According to r2SCAN, a Ga atom (bonded to 4 O; 3.49 Å from the defect) at an O vacancy holding two H (charge 0; as two H on metals; the missing O was bonded to 1 In, 1 Ga and 1 Zn; nearest metals Ga at 1.7 Å, Zn at 2.0 Å, In at 2.6 Å, Zn at 3.0 Å and In at 3.6 Å) in low-density amorphous InGaZnO4 (5.24 g/cm³) (remark: not checked against measurements; a learned potential made the glass; includes a lasting rearrangement of the glass; with the core hole its sign may differ) has an initial-state ΔBE(Ga 1s) vs. the Ga mean in the defect-free film of 0.09 eV and a change in the atom's initial-state Ga 1s binding energy on introducing the defect of -0.03 eV.
According to DD-r2SCAN, a F substitutional on O in HfSiO4 (I41/amd) (net spin 0 μB at charge +1 and 1 μB at charge 0) (remark: one charge is never the lowest (negative U)) has a charge-state transition level (+1/0) referenced to the VBM of 7.05 eV and a donor ionization energy (+1/0) of 1.53 eV.
At the ωB97M-V/SMD//B3LYP-D4 level, the B(OH)2-OSi(OH)3 + HF reaction in water (B–O cleavage, borosilicate glass cluster model) (no further explicit waters, etchant at 1 mol/L, associative path) (remark: this method missed its lab check) shows an electronic energy ΔE of the prereaction complex referenced to the free reactants of -31.2 kJ/mol, a TS1 electronic energy relative to infinitely separated reactants (B-F bond forming, H transferring) of 33.1 kJ/mol, an electronic energy of the first intermediate (adduct) relative to the separated reactants of 31.0 kJ/mol, an electronic energy of the second saddle point (H transfer) relative to the separated-reactant asymptote of 39.8 kJ/mol, a relative electronic energy of the second intermediate (adduct, separated reactants set to zero) of -40.0 kJ/mol and an electronic energy of transition state 3, where the boron–oxygen bond breaks and hydrogen is transferred, relative to infinitely separated reactants of 70.1 kJ/mol.
According to LAK on r2SCAN geometries, an O atom (bonded to 4 In; 3.14 Å from the defect) at an O vacancy holding two H (charge 0; as two H on metals; the missing O was bonded to 4 In; nearest metals In at 2.1 Å, In at 2.2 Å, In at 2.4 Å, In at 2.9 Å and In at 3.9 Å) in In2O3 in the amorphous state (remark: such values missed their lab check; a learned potential made the glass) has a ¹⁷O quadrupole coupling constant (C_Q) of 2.97 MHz.